First-principles data

Calculations on a neutral Ag vacancy (site 2 of 4) in Pt3Ag2 (space group P1) (30-atom cell, Pt-rich) with SevenNet-l3i5 (machine-learned potential) yield a defect formation energy of 0.97 eV.
Calculations on Ag2Pt (space group P-3m1) with HSE06 yield a density of states within about 0.2 eV of the Fermi energy of 0.292 states/eV per atom and an average band velocity magnitude at EF of 10.82 10⁵ m/s.
Calculations on WNbCo3Al3 (space group P4mm) with PBEsol yield a density of states within about 0.4 eV of the Fermi energy of 0.883 states/eV per atom.
Calculations on Fe substituting for Ru in Ta6CrRu (space group I4/mmm) (1 in 4) with PBEsol yield a density of states within about 0.4 eV of the Fermi energy of 0.763 states/eV per atom.
Calculations on La2Rh4ZnGe3 (space group C222) with optB86b-vdW yield a density of states within about 0.4 eV of the Fermi energy of 0.625 states/eV per atom.
Calculations on NbMoO5 (space group P4/nmm) with r²SCAN yield a density of states within about 0.4 eV of the Fermi energy of 0.315 states/eV per atom.
Calculations on the (11-20) surface of Zn2AgBa (space group R3m) (6.7 Å film) with PBEsol yield a work function φ of 2.48 eV.
Calculations on a neutral Ba vacancy (4-fold site) in Ba3PtO4 (space group I4/mmm) (32-atom cell, from the pure elements) with PBEsol (remark: doubtful: two programs disagree under PBEsol) yield a defect formation energy of 3.69 eV.
Calculations on the (100) surface of CoRhP (space group P4/nmm) (8.8 Å film) with r²SCAN yield a work function φ of 4.94 eV.
With PBEsol, we obtain for the (110) surface of SrTcO3 (space group C2/m) (10.4 Å film) a γ_surf of 0.80 J m⁻².
Calculations on a phosphorus dopant on an arsenic site in Fe2SrNAs (space group Cmcm) (1 in 6) with PBEsol (remark: doubtful: the cells may be in different spin or electronic states, so their differences needn't come from the stated change) yield a substitution energy E_sub of -0.83 eV.
Calculations on HfOsAs (space group P31m) with PBEsol yield a density of states within about 0.4 eV of the Fermi energy of 0.456 states/eV per atom.
Calculations on the (010) surface of IrBiP (space group P21/c) (9.4 Å film) with LDA yield a work function φ of 4.83 eV.
With r²SCAN, we obtain for a neutral Pd vacancy in CaPdRhGe2 (space group I-4m2) (25-atom cell) an average outward movement of the atoms coordinating the defect site of -0.335 Å and a max. displacement of host atoms of 0.338 Å.
With BEEF-vdW, we obtain for TiNbCu (space group P4/nmm) a volume of 15.9 Å^3/atom.
Calculations on the (11-20) surface of Cu2RhBa (space group R-3m) (4.3 Å film) with r²SCAN+SOC (remark: doubtful: it includes the strain energy of another functional's geometry) yield a γ_surf of 1.12 J m⁻².